Simulation summary

Q: What does r2SCAN+rVV10 give for Sc-doped m-HfO$_{2}$ (P21/c), 6.25 cat% Sc, with 1.56% compensating O vacancies (polar-phase (001) in-plane lattice, ε$_{∥}$ = 0%, this phase in its lowest-energy epitaxial orientation, single quasirandom Hf$_{30}$Sc$_{2}$O$_{63}$ supercell)?
A: The average AIM (Bader) charge of Sc is 2.11 e, the average AIM (Bader) charge of Hf is 2.72 e and the average AIM (Bader) charge of O is -1.36 e.